DFT results

Calculations on the (1 0 0) surface of monoclinic ordered Mg0.8Zn0.2O in C2/m (slab thickness = 17.2 Å) with GGA-PBE yield a theoretical minimum direct energy gap of 0.259 eV.
With PBE+D3(BJ), we obtain for a sheet of SnTaVS6 in P312 (1 layer) a density of states within about 0.2 eV of the Fermi energy of 0.626 states/eV per atom, a near-EF spin polarization of 62.25 % and a largest on-site spin moment of 1.284 μB.